Formula	Case	Functional	Remark	Result
the reaction SiI* → I* + Si* on Co/Si-terminated CoSi2(110)	-	r²SCAN+rVV10//rev-vdW-DF2	not checked against measurements	energy of reaction with all species adsorbed separately 0.06 eV
the reaction Ni(EtCp)2* + H* → Ni(EtCp)* + EtCpH* on Al-terminated Ni2Al3(10-11)	EtCpH: 1-ethylcyclopentadiene	rev-vdW-DF2	this method puts whole depositions too far uphill	energy of reaction with all species adsorbed separately -2.98 eV
reaction AlH(CH3)2* → Al(CH3)2* + H* on Al-terminated RuAl(100) precovered with 2.5 Me-amd per nm²	1.61 nm² cell, Me-amd: N,N'-dimethylacetamidinate	r²SCAN+rVV10//rev-vdW-DF2	this method puts whole depositions too far uphill	energy of reaction with all species adsorbed separately 0.66 eV
adsorbed SiH<sub>4</sub> reacting with adsorbed F to give adsorbed SiH<sub>3</sub> plus adsorbed HF on the Si-terminated (110) surface of Mo<sub>3</sub>Si precovered with 17.7 F per nm²	supercell area of 1.35 nm²	optB88-vdW//rev-vdW-DF2	not checked against measurements; the surface itself rearranges; it may split as it lands; the layer rearranges into a higher form than its reference, and a lower one may exist	energy of reaction with all species adsorbed separately 1.47 eV
fluorinated m-ZrO<sub>2</sub>(-111) with 18.0 F/nm²	ligand transfer F* + TiCl4 → Cl* + TiFCl3, which hands Cl to a top Zr atom (originally bonded to 5 F and 3 O; already with 2 Cl in place of as many F), 1.33 nm² supercell	r²SCAN+rVV10	not checked against measurements; other bonds change too; the ligand ends on another atom; the starting surface has a lower form; the surface is metastable, as it has a lower form	reaction energy from the separated reactants to the separated products 0.25 eV
CH<sub>2</sub>CCH(a) → CHCCH(a) + H(a) on TiN(100)-N/Ti	-	rev-vdW-DF2	not checked against measurements	energy of reaction with all species adsorbed separately 1.33 eV
dissociation step *Hf(NH<sub>2</sub>)Br<sub>4</sub> → *HfBr<sub>4</sub> + *NH<sub>2</sub> on the (100) facet of HfN terminated by both Hf and N	-	r²SCAN+rVV10//rev-vdW-DF2	this method puts whole depositions too far uphill	energy of reaction with all species adsorbed separately 0.07 eV
hydroxylated α-Al<sub>2</sub>O<sub>3</sub>(0001) surface with 15.3 nm⁻² of bridging OH	reaction O-H* + YCp3 → O-Y(C5H5)2* + CpH (first ligand exchange), cell area 1.37 nm²	HSE06-D3(BJ)//r²SCAN+rVV10	not checked against measurements	reaction energy from separated reactants to separated products -0.70 eV; ΔE from infinitely separated reactants to infinitely separated products for the best of the sites tested -1.02 eV; reaction energy from isolated reactants to adsorbed products (before desorption) -1.40 eV; desorption energy of the gas-phase product 0.70 eV
porous organosilicate glass (SiCOH) with two methyl groups to three Si (modelled as Si27C18O45H54)	reaction Si-O + CH3OH → Si-OCH3 + H-O of one molecule with one Si-O bond, at one 1.62 Å bond picked as typical, with the attacked Si bonded to 3 O and 1 C, and the leaving O to 2 Si at an angle of 150° to the bond	r²SCAN on r²SCAN+rVV10 geometries	the same calculation in r2SCAN+rVV10 missed its lab check on reaction energies; the glass is a bond-switching model	energy of the product minus that of the free molecule plus the empty glass 0.36 eV
the reaction Ru(dmpd)2* + O* → Ru(dmpd)* + CH3C(CH2)CHC(CH3)CH2O* on Ru(10-11)	dmpd: 2,4-dimethylpentadienyl	r²SCAN+rVV10//rev-vdW-DF2	this method puts whole depositions too far uphill	energy of reaction with all species adsorbed separately -2.99 eV
the reaction Si3H8* + F* → SiH3SiH2SiH2* + HF* on Si-terminated ZrSi2(021) (axes c < a < b)	-	optB88-vdW//rev-vdW-DF2	not checked against measurements; an adsorbed state has a lower form, perhaps behind a barrier; a pose with a barely broken bond is lower	energy of reaction with all species adsorbed separately 0.30 eV
α-cristobalite SiO<sub>2</sub>(101) slab with 4.9 single Si–OH groups per square nanometer of surface	reaction O-Sc(C5H5)2* + H2O → O-Sc(C5H5)(OH)* + CpH (co-reactant's ligand exchange; following O-H* + ScCp3 → O-Sc(C5H5)2* + CpH; the grafted Sc is bonded to one O and one OH of the surface), cell area 1.63 nm²	r²SCAN+rVV10	not checked against measurements	reaction energy from separated reactants to separated products 0.37 eV; ΔE from infinitely separated reactants to infinitely separated products for the best of the sites tested -0.41 eV; reaction energy from isolated reactants to adsorbed products (before desorption) -0.54 eV; desorption energy of the gas-phase product 0.91 eV
cyclo[CH(SiH<sub>3</sub>)CHCHCHCH]* → Cp(ads) + SiH<sub>3</sub>* on the Si-terminated (110) surface of Mo<sub>5</sub>Si<sub>3</sub>	-	RPBE//rev-vdW-DF2	not checked against measurements	energy of reaction with all species adsorbed separately -0.36 eV
AlH(CH<sub>3</sub>)I* → AlH(CH<sub>3</sub>)* + I* on θ-CuAl<sub>2</sub>(101) (Al/Cu-terminated)	-	optB88-vdW//rev-vdW-DF2	this method puts whole depositions too far uphill	energy of reaction with all species adsorbed separately -0.07 eV
clean tantalum-terminated θ-TaN(0001) surface	etch step ClF3(g) → Cl (on 3 Ta) + 3 F (each on 3 Ta) (ClF3 breaking its Cl-F bond), 0.89 nm² supercell	r²SCAN+rVV10	not checked against measurements; its electronic state is in doubt; the surface is metastable, as it has a lower form	reaction energy from the separated reactants to the product -17.33 eV
reaction Al(CH<sub>3</sub>)<sub>3</sub>* → Al(CH<sub>3</sub>)<sub>2</sub>* + CH<sub>3</sub>* on the Al/Ni termination of NiAl(110) precovered by CH<sub>2</sub>CHCH<sub>2</sub> at 3.2 per nm²	supercell area of 0.94 nm²	rev-vdW-DF2	this method puts whole depositions too far uphill	energy of reaction with all species adsorbed separately -0.22 eV